Simulation summary

Compound, Symmetry, System, Theory, Remark, Result
SrSnTi2O6, R3, on the lattice of SrSnHf2O6, DFT-r2SCAN, -, harmonic mean of the directional hole effective masses 1.228 m₀; Hill-averaged shear modulus GH 21.19 GPa; E_VRH 50.05 GPa; C11 132.9 GPa; C12 50.37 GPa
hexagonal HfN2SiTi4, "P-6m2, No. 187", -, vdW-DF3-opt2, -, heat of formation -1.20 eV/atom
hexagonal La2O4RbTl, "P-6m2, No. 187", -, DFT-r2SCAN, -, C33 100.9 GPa; C44 16.18 GPa; Poisson's ratio (Voigt–Reuss–Hill average) 0.332; polycrystalline longitudinal elastic wave velocity vl 4.098 km s⁻¹; S-wave velocity of the polycrystalline material 2.055 km s⁻¹; θD from elastic constants 255.2 K
monoclinic ordered Sr0.5Ca0.5PdGa2Si, "C2, No. 5", -, r2SCAN+SOC, -, density of states within about 0.2 eV of the Fermi energy 0.268 states/eV per atom
tetragonal BrCl14P3, "I4/m, No. 87", -, PET-OMAD-S+D3(BJ) (machine-learned potential), without LO-TO splitting, highest Γ-point phonon frequency 610 cm⁻¹
NbMn8Ru3, P3m1, -, HSEsol, -, calculated bandgap 0.00 eV
orthorhombic AlGa4InP6, "Pmm2, No. 25", +3% uniaxial strain along [001], DFT-HSE06, -, longest P bond length in the first coordination shell 2.530 Å; average transverse strain -0.892 %
orthorhombic Ru5Ti3, "Cmmm, No. 65", -, DFT-PBEsol, -, average volume per atom 14.0 A^3/atom
SrCu3Ge4O12, Im-3, -, DFT-r2SCAN, -, theoretical density 6.569 g cm⁻³; mean nearest-neighbour distance 1.957 Å; lattice constant a 7.272 Å; average Ge-site bond length (6 nearest neighbors) 1.915 Å
tetragonal AgIr6Pt, "P4/mmm, No. 123", -, DFT-r2SCAN, -, density of states within about 0.2 eV of the Fermi energy 1.443 states/eV per atom
tetragonal Al4Ba, "I4/mmm, No. 139", "+1.5% biaxial strain in the (001) plane, other dimensions held", DFT-r2SCAN, -, "density of states within about 0.2 eV of the Fermi energy 0.269 states/eV per atom; E(ε) − E(0) 3.710 meV per atom; average in-plane normal stress (+ tensile, − compressive) 1.665 GPa"
rhombohedral F6IrLi, "R-3m, No. 166", -, DFT-r2SCAN, -, photon energy at which the absorption coefficient reaches 10 μm⁻¹ 2.840 eV; reflectivity at 589 nm 11.23 %; n(589 nm) 2.008; optical extinction coefficient at a wavelength of 589 nm 0.000; n(193 nm) 2.226; optical extinction coefficient at a wavelength of 193 nm 0.262
tetragonal Al2Ge2O7, "P43212, No. 96", -, DSH, -, calculated bandgap 6.88 eV
Cd4GeSiO8, P2/m, "+2.4% biaxial strain in the (010) plane, other dimensions held", DFT (LDA), -, harmonic mean of the directional hole effective masses 2.099 m₀
monoclinic FeLaO6PbSn, "Pc, No. 7", -, CAM-B3LYP, not the ground state, largest single-site spin moment (m_max) 4.182 Bohr magnetons
La4Li4SiGe3, C2, -, DFT-r2SCAN, -, average volume per atom 23.9 A^3/atom